Computed values

At the rev-vdW-DF2 level, the band of the antisymmetric Mo-Cl stretch of Cl bonded to Mo (the higher in wavenumber of 2 such; one mode per cell) at the reacting site before the step O-MoCl4* + NH3 → O-MoCl3(NH2)* + HCl (earlier: MoCl5 binds at O-H and loses Cl as HCl) on α-cristobalite SiO2(101) slab bearing 4.9 single silanols (≡Si-OH) per square nanometer of surface (A_cell = 1.6 nm²) shows a d_avg of the bonds involved in the stretching mode of 2.254 Å.
At the r2SCAN+rVV10 level, the reaction AlCl3(CO)* + CO(g) → AlCl3(CO)2* at a top Al atom (originally bonded to 3 O) on pristine α-Al2O3(0001) (A = 1.37 nm² per surface cell) (remark: not checked against measurements; a state may be metastable; the last uptake includes an O atom's return to its site) shows a reaction energy of the ligand's uptake of -0.03 eV.
At the r2SCAN-D4//ωB97X-D3(BJ) level, the gas-phase dissociative electron attachment e⁻ + WOCl4(OH2) → WOCl3(OH2)⁻ + Cl (remark: not checked against measurements; a ground state's spin is unsure) shows a thermochemical threshold at 0 K of 1.31 eV.
According to PBE0-D3(BJ)/SMD//B3LYP-D4 with no outer waters, the aqueous conversion of [Ti(C3H2O4)(OH)3(H2O)]⁻ (distorted octahedral, singlet, ligand bound by 2 carboxyl O) to [TiO(C3H2O4)(OH)(H2O)]⁻ (square pyramidal, singlet, ligand bound by 2 carboxyl O) (balanced by liquid water; ligand, in any protonation state: malonate) (remark: not checked against measurements) has a ΔG°(25 °C) of 0.4 kJ mol⁻¹.
According to r2SCAN-D4//PBE0-D3(BJ), the gas-phase reaction Al(OEt)3 → Al(OH)(OEt)2 + C2H4 (remark: not checked against measurements) has an enthalpy of reaction at 298 K of 57.3 kJ mol⁻¹.
According to HSE06 on r2SCAN geometries, an O atom (bonded to 3 In and 1 Ga; 3.19 Å from the defect) at an O vacancy (charge 0; the missing O was bonded to 3 In; nearest metals In at 1.6 Å, In at 2.0 Å, In at 2.2 Å, Ga at 3.0 Å and Zn at 3.2 Å) in a-In–Ga–Zn–O with cation ratio In:Ga:Zn = 4:2:3 (remark: such values missed their lab check; a learned potential made the glass) has a ¹⁷O quadrupole coupling constant (C_Q) of 3.40 MHz.
At the DFT-r2SCAN level, an O atom (bonded to 1 In and 3 Zn; 3.11 Å from the defect) at an O vacancy (charge +2; the missing O was bonded to 4 In; nearest metals In at 1.7 Å, In at 2.1 Å, In at 2.3 Å, In at 2.5 Å and Zn at 3.2 Å) in a-In–Ga–Zn–O with cation ratio In:Ga:Zn = 5:1:6 (remark: not checked against measurements; a learned potential made the glass; includes a lasting rearrangement of the glass; without the cell's charged background, about 0.2 eV higher per unit of positive charge; with the core hole its sign may differ) shows an O 1s BE shift (initial state only) vs. mean O BE of the defect-free film of 0.47 eV and an initial-state oxygen 1s core-electron binding energy minus that of the same atom without the defect of 0.11 eV.
According to DFT-r2SCAN, NbBe12 (space group I4/mmm) (r2SCAN structure) has a specific Sharvin conductance, (001) plane of 0.597 ×10¹⁵ S/m², a specific Sharvin conductance, (100) plane of 0.392 ×10¹⁵ S/m², a specific Sharvin conductance, (110) plane of 0.414 ×10¹⁵ S/m², a specific Sharvin conductance, (101) plane of 0.553 ×10¹⁵ S/m² and a specific Sharvin conductance, (111) plane of 0.526 ×10¹⁵ S/m².
At the B2GP-PLYP-D3(BJ)//ωB97X-D3(BJ) level, the gas-phase dissociative electron attachment e⁻ + La(vinyl)Cl2 → LaCl2⁻ + C2H3 (remark: not checked against measurements) shows a thermochemical threshold at 0 K of 2.14 eV.
According to DFT-r2SCAN, a free-standing 1.24 nm thick (111) film of Cu (space group Fm-3m) (6 atomic layers, with 9 F atoms/nm² adsorbed in an ordered layer on the top face) (remark: not checked against measurements) has an adsorption energy per F atom relative to ½ F2 (negative = bound, no ZPE) of -2.96 eV.
According to r2SCAN ΔSCF, a Ga atom (with a share of the trapped electrons; neighbours O at 1.85, 1.90 and 1.93 Å; nearest metal Ga at 2.47 Å; 1.4 Å from the defect) at an O vacancy (charge 0; the missing O was bonded to 2 Ga and 1 Zn; nearest metals Ga at 1.4 Å, Ga at 1.4 Å, Zn at 2.1 Å, In at 3.1 Å and Zn at 3.2 Å) in a-In–Ga–Zn–O with cation ratio In:Ga:Zn = 1:1:2 (remark: not checked against measurements; a learned potential made the glass) has a gallium 2p core-level binding energy minus its mean value in the film without defects of -0.45 eV.
According to HSE06 on r2SCAN geometries, an In atom (bonded to 6 O; 3.65 Å from the defect) at interstitial H (charge -1; as a hydroxyl; nearest metals Zn at 2.3 Å, Zn at 2.5 Å, Zn at 2.6 Å, In at 2.7 Å and Zn at 3.0 Å) in amorphous In-Zn oxide (In:Zn = 1:3) (remark: such values missed their lab check, which had only other elements; a learned potential made the glass; it may ionize in a larger cell; metals trap two of the electrons, and in HSE06 such forms are almost never as stable as charge +1) has a quadrupole coupling constant C_Q of ¹¹⁵In of 197 MHz.